First-principles data

Within PBEsol, cubic C3NSc4 in Pm-3m, no. 221 is found to have a formation energy per atom of -0.65 eV atom⁻¹.
Within r2SCAN, hexagonal Al3C6Zr4 in P6_3/mmc, no. 194 is found to have a formation energy per atom of -0.81 eV atom⁻¹.
Within PBE, orthorhombic Al2LaLuO6 in Pmma, no. 51 is found to have a formation energy per atom of -3.29 eV atom⁻¹.
Within LDA, LaScO3 in P3m1 is found to have a formation energy per atom of -3.68 eV atom⁻¹.
Within r2SCAN, trigonal ordered Mg0.25Cd0.5Zn0.25O in P3m1, no. 156 is found to have a formation energy per atom of -1.68 eV atom⁻¹.
orthorhombic Co3Mo3Nb2 in Amm2, no. 38 was studied in PBEsol (remark: doubtful: it includes the strain energy of another functional's geometry), where its formation energy per atom equals 0.17 eV atom⁻¹.
Within MACE-MPA-0 (machine-learned potential), CaZn3O4 in R3m is found to have a formation energy per atom of -1.84 eV atom⁻¹.
rhombohedral Al2Fe15Nd2 in R-3m, no. 166 was studied in PBE, where its formation energy per atom equals -0.04 eV atom⁻¹.
orthorhombic As2CrMg2O9 in Iba2, no. 45 was studied in PBE+U, where its formation energy per atom equals -2.15 eV atom⁻¹.
Within PBEsol, rhombohedral C5Hf4W in R-3m, no. 166 (remark: doubtful: it includes the strain energy of another functional's geometry) is found to have a formation energy per atom of -0.84 eV atom⁻¹.
Within LDA, CoNi3Al4 in R3 (remark: doubtful: it includes the strain energy of another functional's geometry) is found to have a formation energy per atom of -0.61 eV atom⁻¹.
Within PBEsol, Al4Sb3P in P-43m is found to have a formation energy per atom of -0.18 eV atom⁻¹.
Within PET-OMat-S (machine-learned potential), orthorhombic Al8Cu2IrNi5 in Cmmm, no. 65 is found to have a formation energy per atom of -0.58 eV atom⁻¹.
Within PBEsol, orthorhombic CGeSn2 in Pmn2_1, no. 31 is found to have a formation energy per atom of 0.54 eV atom⁻¹.
monoclinic Ag5Ba2LaO6 in C2/m, no. 12 was studied in PBEsol, where its formation energy per atom equals -1.40 eV atom⁻¹.
Within LDA, trigonal GeSb3ScTe7 in P3m1, no. 156 is found to have a formation energy per atom of -0.35 eV atom⁻¹.
Within PET-MAD-S 1.6 (machine-learned potential), rhombohedral Cs4F12PdPt in R-3m, no. 166 is found to have a formation energy per atom of -2.40 eV atom⁻¹.
Within PBEsol, trigonal ordered MnSe0.5Te0.5 in P3m1, no. 156 (remark: not the ground state) is found to have a formation energy per atom of 0.08 eV atom⁻¹.
hexagonal AuNiSn2 in P-6m2, no. 187 was studied in PET-OMat-S (machine-learned potential), where its formation energy per atom equals -0.21 eV atom⁻¹.
CoNi7Si4 in P-3m1 was studied in PET-OMat-S (machine-learned potential), where its formation energy per atom equals -0.49 eV atom⁻¹.
Within MACE-MPA-0 (machine-learned potential), Cs2Zn3N2O in P6/mmm is found to have a formation energy per atom of -0.05 eV atom⁻¹.
Within PBE+U, orthorhombic EuGe4Si2 in Cmcm, no. 63 is found to have a formation energy per atom of -0.11 eV atom⁻¹.
Within PET-MAD-S 1.6 (machine-learned potential), orthorhombic NbSi4Ti2V in Pmmm, no. 47 is found to have a formation energy per atom of -0.41 eV atom⁻¹.
Within PET-OMAD-S+D3(BJ) (machine-learned potential), monoclinic ordered YSc0.5Al0.5N2 in Cm, no. 8 is found to have a formation energy per atom of -1.75 eV atom⁻¹.